{"formula": "La3YPt8", "sg": "Cm", "case": "Ca substituting for La (next to 4 La and 12 Pt), 1 in 9", "xc": "r2SCAN meta-GGA", "substitution energy E_sub [eV]": 0.2}
{"formula": "SnBi2Sb", "sg": "C2/m", "xc": "MACE-MPA-0 (machine-learned potential)", "volume [Å³/atom]": 32}
{"formula": "SnGe3Si3C", "sg": "Pm", "xc": "SevenNet-l3i5 (machine-learned potential)", "volume [Å³/atom]": 20}
{"formula": "(001) Ca4PbTe5 surface", "sg": "I4/mmm", "case": "slab thickness = 15.8 Å", "xc": "r2SCAN+rVV10", "theoretical lowest direct bandgap [eV]": 1.567}
{"formula": "(11-20) MgScS2 surface", "sg": "R-3m", "case": "slab thickness = 10.8 Å", "xc": "HSEsol", "electronic density of states near the Fermi level (within about 0.2 eV) [states/eV per atom]": 0.467}
{"formula": "antimony(III) telluride (Sb2Te3)", "case": "nanosheet", "xc": "EV93", "ionization potential [eV]": 4.6}
{"formula": "Ga2S2Te", "sg": "I4_1md", "xc": "PBE0", "theoretical largest energy gap near the Fermi level [eV]": 3.754, "theoretical E_LUMO − E_HOMO [eV]": 3.754}
{"formula": "CuAgMnSiS4", "sg": "I-4", "xc": "LDA+U+SOC", "theoretical VBM–CBM gap [eV]": 1.4}
{"formula": "ordered MgZr0.5Ti0.5O3", "sg": "R3", "xc": "r2SCAN meta-GGA", "formation enthalpy [eV per atom]": -3.3}
{"formula": "TiNiGe2", "sg": "P4/nmm", "xc": "PET-OMat-S (machine-learned potential)", "volume [Å³/atom]": 15}
{"formula": "(10-11) Pd6AuIn8 surface", "sg": "R-3", "case": "slab thickness = 12.5 Å", "xc": "rev-vdW-DF2", "electronic density of states near the Fermi level (within about 0.2 eV) [states/eV per atom]": 0.477}
{"formula": "MoVS4", "case": "sheet", "xc": "HSE06 hybrid DFT", "work function Φ [eV]": 6.1}
{"formula": "Ba2LaRuO6", "sg": "R-3", "case": "Pt substituting for Ru, 1 in 4", "xc": "HSE06 hybrid DFT", "remark": "not the ground state", "theoretical largest energy gap near the Fermi level [eV]": 1.449, "theoretical E_LUMO − E_HOMO [eV]": 0.890, "net spin magnetisation per cell [μB]": 8, "largest local magnetic moment (spin contribution) [μB]": 2.188}
{"formula": "Y2AgAl8", "sg": "P4/mmm", "case": "neutral Al vacancy (site 1 of 3), 33-atom cell", "xc": "r2SCAN meta-GGA", "average outward movement of the atoms coordinating the defect site [Å]": 0.001, "maximum atomic displacement in the host lattice [Å]": 0.095}
{"formula": "In4Ga2AlP7", "sg": "R3m", "case": "Cd_In center (site 3 of 4), 1 of 12 replaced", "xc": "r2SCAN meta-GGA", "substitution energy E_sub [eV]": 1.2}
{"formula": "Si6C5Ge", "sg": "P-4m2", "xc": "DFT (PBEsol)", "cell parameter a [Å]": 3.163, "c lattice constant [Å]": 13.96}